DFT results

Crystal  Symmetry  lab value  Functional  Crystal cohesive energy [eV atom⁻¹]
B2 C1 Lu1 Ni2  I4/mmm, #139  -  r2SCAN+rVV10  6.35
Ir2S3  Pbcn  cohesive energy = 5.06 eV per atom  r2SCAN+rVV10  5.40
Ba3 Se7 Th1  Imm2, #44  -  r2SCAN+rVV10  4.82
Ni3 S2  R32, #155  cohesive energy = 4.3 eV per atom  r2SCAN  4.38
chalcopyrite CuGaS2  -  -  r2SCAN+rVV10  4.04
I2 Mo1  Cmce, #64  -  r2SCAN  3.18
Co1 Zr2  I4/mcm, #140  -  r2SCAN+rVV10  5.81
Fe2P-type Pt2Ge  P-62m, #189  -  r2SCAN+rVV10  5.80